DFT results

At the r2SCAN level, the neutral Ag vacancy in InAg₂AuSc₄ (R3̄m, no. 166) (32-atom simulation cell, with respect to the elemental phases) shows a formation energy of 1.18 eV. At the r2SCAN level, the neutral Ir vacancy in IrTaHf₂ (P4/mmm, no. 123) (32-atom simulation cell, with respect to the elemental phases) shows a formation energy of 2.33 eV. At the MS-B86bl level, the neutral Pt vacancy in PtRu₂Nb (P4/mmm, no. 123) (32-atom simulation cell, with respect to the elemental phases) (remark: doubtful: it includes the strain energy of another functional's geometry) shows a formation energy of 4.29 eV. At the PBEsol level, a neutral Hf-on-Ta antisite defect (site 2 of 3) in Ta₅HfC₆ (P4/mmm, no. 123) (48-atom simulation cell, with respect to the elemental phases) (remark: doubtful) shows a formation energy of -0.78 eV. At the optPBE-vdW level, the neutral Pt vacancy (next to 4 Al and 8 Pt) in AlPt₆Zr (P4/mmm, no. 123) (32-atom simulation cell, with respect to the elemental phases) (remark: doubtful: it includes the strain energy of another functional's geometry) shows a formation energy of 1.11 eV. According to PBEsol, a neutral Nb-on-Ta antisite defect in Nb₇TaN₄ (P3m1, no. 156) (48-atom simulation cell, with respect to the elemental phases) has a formation energy of -0.01 eV. According to SevenNet-0 (machine-learned potential), a neutral Mn-on-Ca antisite defect in Mn₂CaNAs (Cmcm, no. 63) (30-atom simulation cell, with respect to the elemental phases) has a formation energy of 2.85 eV. At the LDA level, the neutral La vacancy in NiLaSiN (P4/nmm, no. 129) (32-atom simulation cell, with respect to the elemental phases) (remark: doubtful: it includes the strain energy of another functional's geometry) shows a formation energy of 5.23 eV.